- 4H-silicon carbide, Mg(C), 4H, C k site, neutral charge state, off-site Mg (interstitial–vacancy-like), defect concentration 1×10²⁰ cm⁻³, directionally averaged: r²SCAN + T-matrix and Boltzmann transport (remark: this method missed its lab check) lattice thermal conductivity at 200 K 284 W/(m K), lattice thermal conductivity at 400 K 120 W/(m K), lattice thermal conductivity at 600 K 82.5 W/(m K)
- alpha-gallium oxide, oxygen vacancies, charge state 0, defect concentration 1×10²⁰ cm⁻³, orientational average: r²SCAN + T-matrix and Boltzmann transport (remark: this method missed its lab check; may not be converged in the phonon mesh; the change in the bonds probably reaches beyond the atoms calculated; a lower structure may have been missed; this charge state may not be the stable one) lattice thermal conductivity at 200 K 21.9 W/(m K), lattice thermal conductivity at 400 K 10.4 W/(m K), lattice thermal conductivity at 600 K 6.96 W/(m K)
- beta-silicon nitride, Se(N), site: N 2c (3-fold axis), charge state: +1, 1E20 defects/cc, w/o free-carrier scattering, directional avg.: PBEsol (partly with r²SCAN force constants) + T-matrix and Boltzmann transport (remark: the same calculation in r2SCAN missed its lab check on dopants that give free carriers; the defect's scattering is probably a little low; this method makes the pure crystal's conductivity far too high) lattice thermal conductivity at 200 K 96.7 W/(m K), lattice thermal conductivity at 400 K 57.2 W/(m K), lattice thermal conductivity at 600 K 41.0 W/(m K)
- C (Fd-3m), interstitial Si, charge -1, 1 unpaired electron, no free-carrier scattering, 1e20 defects/cm³: PBEsol (partly with r²SCAN force constants) + T-matrix and Boltzmann transport (remark: the same calculation in r2SCAN missed its lab check on dopants that give free carriers; leaves out scattering by the defect's spin or reorientation; from a small supercell, whose images affect the defect strongly) lattice thermal conductivity at 200 K 879 W/(m K), lattice thermal conductivity at 400 K 421 W/(m K), lattice thermal conductivity at 600 K 360 W/(m K)
- zinc-blende gallium arsenide, Zn(Ga), 1E20 defects/cc, defect charge -1, free-carrier scattering off: PBEsol (partly with r²SCAN force constants) + T-matrix and Boltzmann transport (remark: the same calculation in r2SCAN missed its lab check on dopants that give free carriers; the defect's scattering is probably a little low; the change in the bonds probably reaches beyond the atoms calculated) lattice thermal conductivity at 200 K 52.5 W/(m K), lattice thermal conductivity at 400 K 24.1 W/(m K), lattice thermal conductivity at 600 K 15.1 W/(m K)
- ZnInGaO4 (R3m), Er on Zn's site, ordered model, charge +1, no free-carrier scattering, 1e20 defects/cm³, averaged over directions: PBEsol (partly with r²SCAN force constants) + T-matrix and Boltzmann transport (remark: the same calculation in r2SCAN missed its lab check on dopants that give free carriers; the defect's scattering is probably a little low; the real, disordered material conducts heat much less well) lattice thermal conductivity at 200 K 27.0 W/(m K), lattice thermal conductivity at 400 K 12.8 W/(m K), lattice thermal conductivity at 600 K 8.48 W/(m K)
- tetragonal rutile tin dioxide, Zr(Sn), charge state 0, defect concentration 1×10²⁰ cm⁻³, orientational average: HSE06 (partly with r²SCAN force constants) + T-matrix and Boltzmann transport (remark: the same calculation in r2SCAN missed its lab check) lattice thermal conductivity at 200 K 73.5 W/(m K), lattice thermal conductivity at 400 K 31.9 W/(m K), lattice thermal conductivity at 600 K 20.3 W/(m K)
- α-alumina (No. 167), Hf(Al), neutral spin-1/2 defects at 1×10²⁰ cm⁻³, direction-averaged: HSE06 (partly with r²SCAN force constants) + T-matrix and Boltzmann transport (remark: the same calculation in r2SCAN missed its lab check; leaves out scattering by the defect's spin or reorientation; may not be converged in the phonon mesh; the force constants are rough) lattice thermal conductivity at 200 K 35.8 W/(m K), lattice thermal conductivity at 400 K 18.8 W/(m K), lattice thermal conductivity at 600 K 13.2 W/(m K)
- wurtzite AlN (P63mc), O on N's site, charge -1, O relaxed off the site, no free-carrier scattering, 1e20 defects/cm³, averaged over directions: r²SCAN + T-matrix and Boltzmann transport (remark: this method missed its lab check on dopants that give free carriers; the defect's scattering is probably a little low) lattice thermal conductivity at 200 K 151 W/(m K), lattice thermal conductivity at 400 K 98.9 W/(m K), lattice thermal conductivity at 600 K 74.1 W/(m K)
- zinc-blende indium phosphide (No. 216), Ag(In), 1E20 defects/cc, defect charge -2, free-carrier scattering off: HSE06 (partly with r²SCAN force constants) + T-matrix and Boltzmann transport (remark: the same calculation in r2SCAN missed its lab check on dopants that give free carriers; the defect's scattering is probably a little low; the change in the bonds probably reaches beyond the atoms calculated) lattice thermal conductivity at 200 K 47.9 W/(m K), lattice thermal conductivity at 400 K 26.2 W/(m K), lattice thermal conductivity at 600 K 17.9 W/(m K)
- cubic boron arsenide, P(B), 1E20 defects/cc, defect charge +2, free-carrier scattering off: PBEsol (partly with r²SCAN force constants) + T-matrix and Boltzmann transport (remark: the same calculation in r2SCAN missed its lab check on dopants that give free carriers; from a small supercell, whose images affect the defect strongly) lattice thermal conductivity at 200 K 365 W/(m K), lattice thermal conductivity at 400 K 222 W/(m K), lattice thermal conductivity at 600 K 161 W/(m K)
- wurtzite gallium nitride (No. 186), O(i), charge state 0, defect concentration 1×10²⁰ cm⁻³, orientational average: PBEsol (partly with r²SCAN force constants) + T-matrix and Boltzmann transport (remark: the same calculation in r2SCAN missed its lab check; rough, as an atom is too loosely held to be harmonic) lattice thermal conductivity at 200 K 125 W/(m K), lattice thermal conductivity at 400 K 76.7 W/(m K), lattice thermal conductivity at 600 K 56.6 W/(m K)
- wurtzite zinc oxide, Li(Zn), -1 charge state, 1 × 10²⁰ defects per cm³, excluding scattering by free carriers, isotropic average: r²SCAN + T-matrix and Boltzmann transport (remark: this method missed its lab check on dopants that give free carriers; the defect's scattering is probably a little low) lattice thermal conductivity at 200 K 61.6 W/(m K), lattice thermal conductivity at 400 K 28.4 W/(m K), lattice thermal conductivity at 600 K 17.9 W/(m K)
- zinc-blende GeSi (F-43m), Nb on Ge's site, ordered model, charge -1, 2 unpaired electrons, no free-carrier scattering, 1e20 defects/cm³: r²SCAN + T-matrix and Boltzmann transport (remark: this method missed its lab check on dopants that give free carriers; leaves out scattering by the defect's spin or reorientation; the real, disordered material conducts heat much less well) lattice thermal conductivity at 200 K 68.0 W/(m K), lattice thermal conductivity at 400 K 40.3 W/(m K), lattice thermal conductivity at 600 K 30.3 W/(m K)
- cubic aluminum phosphide: PBEsol (partly with r²SCAN force constants) + Boltzmann transport (3- and 4-phonon and isotope scattering) (remark: only informally compared with measurements) lattice thermal conductivity at 200 K 150 W/(m K), lattice thermal conductivity at 300 K 82.7 W/(m K), lattice thermal conductivity at 400 K 56.5 W/(m K), lattice thermal conductivity at 600 K 33.9 W/(m K) [experiment: thermal conductivity = 0.9 W/(cm K) (zincblende)]